At the TASK level, an O vacancy near the a-HfO2/monolayer-WSe2 interface (at a depth of 4.6 Å in amorphous HfO2 from interface 1, 4-fold coordinated by Hf) (remark: one site in one model; shallow levels aren't counted; a lower structure may be missing) shows a charge state of lowest formation energy for E_F from E_v to E_c of monolayer WSe2 of 2 e.